| crystal | symmetry | method | result |
|---|---|---|---|
| C₈H₁₇NSSi | P-1 | r2SCAN+rVV10 | avg. Bader charge (N) -1.27 e; avg. Bader charge (H) 0.04 e; avg. Bader charge (Si) 2.93 e; avg. Bader charge (C) -0.28 e; avg. Bader charge (S) -0.03 e |
| Cu1 Fe1 Zn4 | C2/m | r2SCAN | V/N 13.0 Å³ per atom |